Calculated properties

Compound & Symmetry & Theory & Volume [Å³/atom] \\
\hline
ScHfAl3C4 & No. 186 & r²SCAN & 11.8 \\